| crystal | case | method | remark | result |
|---|---|---|---|---|
| non-crystalline ZrO2 | reaction Zr-O + H2 → Zr-H + H-O of one molecule with one Zr-O bond, product structure, from one representative bond of length 2.13 Å between the attacked Zr (bound to 6 O) and the departing O (bound to 3 Zr, at 110° and 143° to the bond) | r2SCAN+rVV10 | a learned potential made the glass; other bonds change too; the attacked bond doesn't fully break | distance between the attacked Zr and the leaving O 2.30 Å; Zr–H attack distance (target atom to the attacking atom of the molecule) 1.89 Å; H(attacking)–H(transferred) distance 2.74 Å; d(O_leaving–H_transferred) 0.98 Å |
| non-crystalline Zr2Al2O7 | reaction Zr-O + H2O → Zr-OH + H-O of one molecule with one Zr-O bond, at one 2.38 Å bond picked as typical, with the attacked Zr bonded to 7 O, and the leaving O to 1 Al and 3 Zr at angles of 87°, 90° and 129° to the bond, in the product | r2SCAN+rVV10 | a learned potential made the glass; other bonds change too; the molecule splits at another bond first; the attacked bond doesn't fully break | distance between the attacked Zr and the leaving O 2.33 Å; Zr(attacked)–O(molecule) distance 2.42 Å; separation of the migrating hydrogen from the molecule-derived oxygen 3.90 Å; d(O_leaving–H_transferred) 0.98 Å |